Task: estimate the HSE06 hybrid DFT result for the (101) facet of SnAuNi2 (I4/mmm, no. 139) (13.2 Å film).
Answer: near-Fermi-level density of states (DOS, window half-width ≈ 0.2 eV) 0.401 states/eV per atom

Q: What does DFT-LDA give for the (10-10) surface of RhZn2Al6 (P-62m) (18.4 Å film)?
A: The near-Fermi-level density of states (DOS, window half-width ≈ 0.2 eV) is 0.359 states/eV per atom.

Task: estimate the r2SCAN meta-GGA result for the (001) facet of PtSbAs (P21/c, no. 14) (6.3 Å film).
Answer: near-Fermi-level density of states (DOS, window half-width ≈ 0.2 eV) 0.390 states/eV per atom

Task: estimate the vdW-DF-cx result for a sheet of InBi2Te4 (R-3m) (2 layers).
Answer: near-Fermi-level density of states (DOS, window half-width ≈ 0.2 eV) 0.465 states/eV per atom